Calculations on cubic Ti₃SiC₄ (space group P4̄3m) with GFN1-xTB (tight binding) yield a compression modulus of 173 GPa.
With PBEsol, we obtain for rhombohedral BaB₂ZrO₆ (space group R3̄) a direction-averaged hole mass mh (harmonic mean) of 3.055 m_e.
With PBE, we obtain for orthorhombic ZnTiNiO₄ (space group Imma) a cell volume per atom of 10.8 A^3/atom.
With PET-OMAD-S (machine-learned potential), we obtain for rhombohedral Sn₂Hf₃Ge₅ (space group R3m) a lowest optical phonon frequency at Γ (imaginary shown as negative) of -26.07 cm^-1.